Calculated properties

compound	symmetry	system	method	remark	result
scandium aluminum gallium oxide (Sc₂AlGaO₆)	Cm	biaxial ε∥ = -2.4%, (010) plane	PET-OMat-S (machine-learned potential)	-	strain-induced change in total energy 14.40 meV atom⁻¹; average of the two in-plane principal stresses (tension taken as positive) -8.667 GPa
Mo3 Se4 Te4 W1	Imm2	biaxial ε∥ = +2.25%, (010) plane	rVV10	doubtful	strain-induced change in total energy 11.56 meV atom⁻¹
magnesium zinc oxide (MgZnO₂)	R3̄m	under uniaxial strain of -2.4% in the [11̄00] direction, other dimensions fixed	PET-OMat-S (machine-learned potential)	-	strain-induced change in total energy 5.254 meV atom⁻¹; uniaxial stress (tension positive) -7.226 GPa
scandium aluminum nitride (ScAlN₂)	R3m	biaxial ε∥ = +0.75%, (101̄0) plane	GGA-PBEsol	-	strain-induced change in total energy 1.218 meV atom⁻¹; average of the two in-plane principal stresses (tension taken as positive) 2.229 GPa
PbSn4Se5	I4/mmm	+1.6% biaxial strain in the (001) plane	PET-MAD-S 1.6 (machine-learned potential)	-	strain-induced change in total energy 5.327 meV atom⁻¹; average of the two in-plane principal stresses (tension taken as positive) 1.832 GPa
hexagonal La2O3	P-3m1	+1.5% biaxial strain in the (10-10) plane	PET-OMat-S (machine-learned potential)	-	strain-induced change in total energy 2.197 meV atom⁻¹; average of the two in-plane principal stresses (tension taken as positive) 1.366 GPa
C1 Ge1 Sn2	I2₁2₁2₁	biaxial ε∥ = +3.6%, (001) plane	PET-OMAD-S (machine-learned potential)	-	strain-induced change in total energy 14.16 meV atom⁻¹; average of the two in-plane principal stresses (tension taken as positive) 2.756 GPa
barium lanthanum gallium oxide (BaLaGaO₄)	I4mm	uniaxially strained by -1.5% along [001]	GGA-PBE	-	strain-induced change in total energy 1.264 meV atom⁻¹; uniaxial stress (tension positive) -1.852 GPa
Cu-Zr compound CuZr	Pm3̄m	biaxial ε∥ = +2%, (111) plane	PET-OMat-S (machine-learned potential)	-	strain-induced change in total energy 7.387 meV atom⁻¹; average of the two in-plane principal stresses (tension taken as positive) 3.400 GPa
niobium phosphide (NbP)	I4₁md	(001)-plane biaxial strain: +1.6%, cell clamped out of plane	GGA-PBE	-	strain-induced change in total energy 11.66 meV atom⁻¹; average of the two in-plane principal stresses (tension taken as positive) 7.019 GPa
LaYAl2O6	P4/mmm	-0.8% uniaxial strain along [001]	SevenNet-l3i5 (machine-learned potential)	-	strain-induced change in total energy 0.512 meV atom⁻¹; uniaxial stress (tension positive) -1.909 GPa
magnesium cadmium telluride (MgCdTe₂)	P3m1	under uniaxial strain of +3% in the [112̄0] direction, other dimensions fixed	PET-MAD-S 1.6 (machine-learned potential)	-	strain-induced change in total energy 5.300 meV atom⁻¹; uniaxial stress (tension positive) 1.611 GPa
enargite-type Cu₃PS₄	-	strained +2.25% in shear between [100] and [001]	PET-MAD-S 1.6+D3(BJ) (machine-learned potential)	-	strain-induced change in total energy 0.835 meV atom⁻¹; shear component of the stress tensor 0.711 GPa
chromium nitride (CrN)	I4/mmm	(001)-plane biaxial strain: -4.5%, cell clamped out of plane	GGA-PBEsol	doubtful	strain-induced change in total energy 91.13 meV atom⁻¹
cubic ZnS	-	(111)-plane biaxial strain: +2%, cell clamped out of plane	Stillinger-Weber (force field)	-	strain-induced change in total energy 7.632 meV atom⁻¹; average of the two in-plane principal stresses (tension taken as positive) 2.989 GPa
S3 Sb2	-	2D sheet, uniaxial Δa/a0 = -0.8%, with a the shortest lattice vector	PET-OMAD-S (machine-learned potential)	-	strain-induced change in total energy 0.226 meV atom⁻¹; uniaxial stress (tension positive) -0.388 N/m